Simulation summary

Formula; Case; Functional; Remark; O K-edge XANES peak height (absolute cross section, peak 1 of 2) [Mb]; Cross section at the 2nd of 2 maxima in the O K-edge NEXAFS [Mb]
amorphous ternary oxide containing gallium and zinc in a mole ratio of 2 to 1; O atom (neighbours Ga at 1.86 Å (which has 4 O), Ga at 1.87 Å (4 O), Ga at 1.90 Å (5 O)), pristine structure from quench run 6, 1 eV line broadening, absolute energy scale set by the measured peak of ZnO; LAK with a full core hole on r²SCAN geometries; "not checked against measurements; a learned potential made the glass"; 1.21; 0.94
amorphous In-Ga-Zn oxide (In:Ga:Zn = 1:1:2); O atom (neighbours Ga at 1.86 Å (which has 4 O), Zn at 1.97 Å (4 O), In at 2.15 Å (5 O), Zn at 2.31 Å (5 O)), defect-free, quenched sample 5, 1 eV broadening, energy scale calibrated to ZnO's measured peak; r²SCAN with a full core hole; "not checked against measurements; a learned potential made the glass"; 1.06; 0.95